When SiBr2 adsorbed on Mo(110) is calculated with optB88-vdW//rev-vdW-DF2 (remark: the same calculation in rev-vdW-DF2 missed its lab check; some starts fell apart, so it may be short-lived), the Ead (negative = bound) is -3.22 eV and the formation energy referenced to gas-phase HBr, SiH4 and H2 is -3.49 eV. We ran HSE06-D3//r2SCAN+rVV10 on SiH2(NHtBu)2 adsorbed on α-quartz SiO2(0001) with 9.7 geminal silanols per nm² (coverage 0.70 per nm², intact) (remark: the same calculation in r2SCAN+rVV10 missed its lab check) and found that its energy of adsorption, negative when adsorption is favorable is -0.91 eV. We ran RPBE//rev-vdW-DF2 on CF4_ads on tungsten (110) (remark: the same calculation in rev-vdW-DF2 missed its lab check) and found that its Ead (negative = bound) is 0.07 eV and its formation energy referenced to gas-phase HF, CH4 and H2 is 3.04 eV. We ran RPBE-D3//r2SCAN+rVV10 on hexafluoroacetylacetone (enol) adsorbed on bare AlN(10-10) (coverage 1.08 per nm², intact) (remark: not checked against measurements; at best metastable, as a reacted form is lower in r2SCAN+rVV10) and found that its energy of adsorption, negative when adsorption is favorable is -2.64 eV.